Computed values

[r²SCAN+rVV10] Co monomer on Cu(100) with a quarter of the first-layer atoms replaced by Pt (remark: not checked against measurements; the added element's arrangement is assumed): hopping barrier along the easiest diffusion direction = 0.654 eV, exchange diffusion barrier with a surface atom = 0.987 eV
[DFT-PBEsol] individual platinum atom adsorbed on the (111) surface of aluminum under an equibiaxial compressive strain of 3% (remark: not checked against measurements): hopping barrier along the easiest diffusion direction = 0.092 eV, exchange diffusion barrier with a surface atom = 0.396 eV
[r²SCAN+rVV10] a single Y adatom on Mo(110) (remark: this method missed its lab check on barriers): hopping barrier along the easiest diffusion direction = 0.188 eV
[DFT-PBEsol] one adsorbed Au atom on an Ir(110) substrate (remark: the same calculation in r2SCAN+rVV10 missed its lab check on barriers): hopping barrier along the easiest diffusion direction = 0.599 eV, activation energy for surface diffusion by hopping, second-lowest-barrier direction = 1.034 eV, exchange diffusion barrier with a surface atom = 1.384 eV
[RPBE] one adsorbed Sb atom on an W(100) substrate (remark: the same calculation in r2SCAN+rVV10 missed its lab check on barriers): hopping barrier along the easiest diffusion direction = 1.041 eV, activation energy for surface diffusion by hopping, second-lowest-barrier direction = 1.214 eV